First-principles data

We ran DFT-LDA on bismuth(III) bromide (BiBr<sub>3</sub>) (space group P6<sub>3</sub>22, hexagonal) (biaxially strained by -3% in the (0001) plane) and found that its direction-averaged hole mass m<sub>h</sub> (harmonic mean) is 3.078 m₀, its E(ε) − E(0) is 7.772 meV/atom and its direction-averaged in-plane stress σ<sub>ip</sub> (positive for tension) is -1.336 GPa.

When a freestanding sheet of GeSnTe<sub>2</sub> (in-plane strain: +1%, biaxial) is calculated with revPBE, the direction-averaged hole mass m<sub>h</sub> (harmonic mean) is 0.106 m₀.